Calculated properties

r2SCAN+rVV10 predicts that the band of the bend of OH bonded to Si (mixed with the Si-O stretch of OH bonded to Si; motion of the slab's own bonds; 2 modes per cell) at the reacting site before the step O-HfI3* + H → O-HfI2* + HI (earlier: HfI4 binds at O-H and loses I as HI) on (101)-oriented alpha-cristobalite SiO₂ with 4.9 Q3 Si-OH surface sites per nm² (1.6 nm² cell) (remark: such values missed their lab check in r2SCAN+rVV10; less sure, as it couples to atoms that were held) has a min. harmonic freq. in the band of 866 cm⁻¹, a highest harmonic frequency in the band of 881 cm⁻¹, a vibrational wavenumber (harmonic, probing field normal to the surface) of 878 cm⁻¹ and a harmonic wavenumber ν̃ probed by an in-plane electric field of 869 cm⁻¹.